DFT results

Within r2SCAN+U, KMo(BO3)2 (R-3) is found to have a formation energy of -2.4 eV per atom. Cr(Se2O5)(SeO4) (Cc) was studied in r2SCAN meta-GGA, where its formation energy equals -0.9 eV per atom. Within r2SCAN+rVV10, K3InPa2Te6 (C2/m) is found to have a formation energy of -1.1 eV per atom. Within r2SCAN meta-GGA, V5RuGe2 (P-4m2, No. 115) is found to have a formation energy of -0.5 eV per atom.